{"compound": "bare TiN(100)", "system": "surface N atom (bonded to 5 Ti, and to Si of the adsorbate; 0.1 Å above the adsorbate-free surface's top heavy atom) beside intact adsorbed SiH3Cl, coverage 0.86 per nm²", "method": "r2SCAN on r2SCAN+rVV10 geometries", "remark": "at best metastable, as a reacted form is lower", "Bader charge of N (ground state) [e]": -1.94, "Bader charge of N (with the core hole, counting its charge) [e]": -1.59}
{"compound": "h-BN", "space_group": "P6_3/mmc, #194", "system": "defect pair of boron on the nitrogen site and a substitutional carbon impurity at the nitrogen site (B_N–C_N), at the measured lattice, charge +3", "method": "DFT (r2SCAN)", "Bader charge of N (mean over 2 atoms 3.1 Å from the defect's centre) [e]": -2.21, "Bader charge of B (one atom 3.3 Å from the defect's centre) [e]": 2.20, "Bader charge of B (one atom 3.5 Å from the defect's centre) [e]": 2.20, "Bader charge of N (one atom 3.9 Å from the defect's centre) [e]": -2.22}
{"compound": "HfO2(-111) (monoclinic, hydroxylated, 2.3 terminal OH nm⁻² + 2.3 bridging OH nm⁻²)", "system": "N atom (in C4H12N2Sn; bonded to 2 C and Sn) of the adsorbed product of the step O-H* + O-Sn(NMe2)3* → (O)2Sn(NMe2)2* + HNMe2 (earlier: Sn(NMe2)4 binds at O-H and loses NMe2 as HNMe2), coverage 0.76 per nm²", "method": "r2SCAN on r2SCAN+rVV10 geometries", "remark": "the product may have lower forms", "Bader charge of N (ground state) [e]": -1.25, "Bader charge of N (with the core hole, counting its charge) [e]": -1.17, "adsorbate's gain of Bader electrons with the core hole (which overstates the charge transfer)": 0.22}
{"compound": "adsorbate-free W (110) facet", "system": "N atom (in C12H30MoN4; bonded to 2 C and Mo, and to W of the surface) of reacted Mo(NtBu)2(NMe2)2 (split into C10H24MoN3 (on W) and C2H6N (on W)), coverage 0.67 per nm²", "method": "r2SCAN on r2SCAN+rVV10 geometries", "remark": "other products may be lower", "Bader charge of N (ground state) [e]": -1.21, "Bader charge of N (with the core hole, counting its charge) [e]": -1.19, "adsorbate's gain of Bader electrons with the core hole (which overstates the charge transfer)": 0.64}
{"compound": "AlN(10-10) with one NH2 on each surface Al atom and one H on each surface N atom", "system": "N atom (in H7N3Ta; bonded to 3 H and Ta) of the adsorbed product of the step N-H* + N-Ta(NH2)4* → (N)2Ta(NH2)3* + NH3 (earlier: TaCl5 binds at N-H and loses Cl as HCl, then NH3 replaces the grafted group's Cl with NH2, releasing HCl (four times)), coverage 1.08 per nm²", "method": "r2SCAN on r2SCAN+rVV10 geometries", "remark": "one NH2 had gained or lost an atom beforehand, which the equation doesn't show; the product may have lower forms", "Bader charge of N (ground state) [e]": -1.25, "Bader charge of N (with the core hole, counting its charge) [e]": -1.26, "adsorbate's gain of Bader electrons with the core hole (which overstates the charge transfer)": 0.22}
{"compound": "amorphous Si2N2O with surface densities of 1.7 NH2, 3.4 OH and 3.4 NH per nm²", "system": "surface N atom (bonded to 2 H and Si, and to C of the adsorbate; donating 2 H bonds to N; 0.6 Å below the adsorbate-free surface's top heavy atom) beside intact adsorbed MeCHO, coverage 0.85 per nm²", "method": "r2SCAN on r2SCAN+rVV10 geometries", "remark": "one small patch, and a learned potential made the glass; the surface is metastable, as it has a lower form; at best metastable, as a reacted form is lower", "Bader charge of N (ground state) [e]": -1.36, "Bader charge of N (with the core hole, counting its charge) [e]": -1.33}
{"compound": "orthorhombic Hf0.5Zr0.5O2 thin film between (111)-oriented TiN electrodes, with 5.6 additional oxygen atoms per square nanometer", "system": "N atom (bonded to 6 Ti at 2.05 to 2.14 Å; 3.0 Å from the defect's centre; 1.1 Å into the electrode from the electrode's outer plane that the polarization points towards) at C on N's site (1.1 Å into the electrode from the electrode's outer plane that the polarization points towards) in a stack", "method": "DFT (r2SCAN)", "remark": "one small model of the interface; the oxide has a head-to-head domain wall", "Bader charge of N (ground state) [e]": -1.86}
{"compound": "clean (100) facet of the cubic polymorph of TaN (distorted structure)", "system": "N atom (bonded to O, and to Ta of the surface) of intact adsorbed NO, coverage 0.65 per nm²", "method": "r2SCAN on r2SCAN+rVV10 geometries", "remark": "the thin slab distorts; the surface is metastable, as it has a lower form; a bond of the surface opens", "Bader charge of N (ground state) [e]": -0.53, "Bader charge of N (with the core hole, counting its charge) [e]": -0.60, "adsorbate's gain of Bader electrons with the core hole (which overstates the charge transfer)": 0.87}